First-principles data

A 2D sheet of antimony(III) telluride (Sb2Te3) was studied in HSE06, where its ionization potential equals 5.3 eV. Within LDA, a sheet of WMoS4 is found to have an ionization potential of 6.1 eV. Within HSE06, a 2D sheet of Sn3GeSSe2Te (remark: doubtful) is found to have an ionization potential of 4.7 eV. A 2D sheet of platinum diselenide (PtSe2) was studied in SCAN, where its ionization potential equals 5.9 eV. Within r²SCAN, a 2D sheet of Al2BN3 is found to have an ionization potential of 5.5 eV. A 2D sheet of InGaS2 (in-plane uniaxial ε = +1.5%, ⊥ shortest lattice translation) was studied in MS2 (remark: doubtful), where its ionization potential equals 6.3 eV. Within HSE06@PBE, a 2D sheet of Sb2SeTe2 (+1.6% in-plane biaxial strain) (remark: doubtful) is found to have an ionization potential of 5.2 eV. A 2D sheet of Pb2SSe (+0.5% in-plane biaxial strain) was studied in vdW-DF-cx (remark: doubtful), where its ionization potential equals 4.4 eV. A 2D sheet of Ga2SeS was studied in PBE0@PBE, where its ionization potential equals 6.3 eV. A 2D sheet of indium(III) telluride (In2Te3) was studied in GGA-PBE, where its ionization potential equals 4.8 eV. A 2D sheet of ZrTiS6 was studied in GGA-PBE (remark: doubtful), where its ionization potential equals 5.7 eV. Within HSE06@PBE, a 2D sheet of Bi2Te2Se (+1% in-plane biaxial strain) (remark: doubtful) is found to have an ionization potential of 6.3 eV. Within SCAN, a 2D sheet of BiSbSe3 is found to have an ionization potential of 5.7 eV. Within GGA-PBE, a 2D sheet of LuNbN2Br2 (remark: doubtful) is found to have an ionization potential of 6.7 eV. A 2D sheet of molybdenum disulphide (MoS2) was studied in HSE06@PBE, where its ionization potential equals 6.0 eV. A sheet of Sb2Se3 was studied in TPSS, where its ionization potential equals 5.5 eV. Within GGA-PBE, a 2D sheet of Cd2PCl (uniaxially strained in-plane by +2.4%, normal to a shortest lattice vector, remaining dimensions unchanged) (remark: doubtful) is found to have an ionization potential of 4.6 eV. A 2D sheet of nickel phosphorus trisulfide (NiPS3) was studied in revPBE (remark: not the ground state), where its ionization potential equals 5.3 eV. Within HSE06@PBE, a 2D sheet of In3Al2GaS6 (remark: doubtful) is found to have an ionization potential of 7.3 eV. A sheet of SnSe2 was studied in optB88-vdW, where its ionization potential equals 6.3 eV. A 2D sheet of ZrSSe was studied in GGA-PBEsol (remark: doubtful), where its ionization potential equals 5.8 eV. A 2D sheet of Ga4Se3S (+0.5% in-plane biaxial strain) was studied in SCAN, where its ionization potential equals 6.2 eV. Within SCAN, a sheet of BiGaSe2Te (remark: doubtful) is found to have an ionization potential of 5.9 eV. Within GGA-PBEsol, a 2D sheet of SnPtSe4 (-2% in-plane biaxial strain) is found to have an ionization potential of 5.3 eV. A 2D sheet of germanium phosphide (GeP) (+2.25% in-plane biaxial strain) was studied in r2SCAN+D3(BJ), where its ionization potential equals 5.9 eV. A 2D sheet of hafnium diselenide (HfSe2) (+0.5% in-plane biaxial strain) was studied in BLYP, where its ionization potential equals 6.1 eV. Within GGA-PBE, a 2D sheet of PbBi2Te4 is found to have an ionization potential of 5.4 eV. A 2D sheet of W2SSe3 was studied in PBEsol+SOC (remark: doubtful), where its ionization potential equals 5.2 eV. Within GGA-PBE, a 2D sheet of lead(II) oxide (PbO) is found to have an ionization potential of 4.5 eV. A sheet of TeMoO6 (on the lattice of WMoO6) was studied in GGA-PBEsol (remark: doubtful), where its ionization potential equals 8.1 eV. Within r²SCAN, a 2D sheet of GeSSe (in-plane uniaxial ε = +2.4%, ⊥ shortest lattice translation) (remark: doubtful) is found to have an ionization potential of 6.0 eV. Within GGA-PBEsol, a 2D sheet of WCrO6 (+3% in-plane biaxial strain) (remark: doubtful) is found to have an ionization potential of 9.0 eV.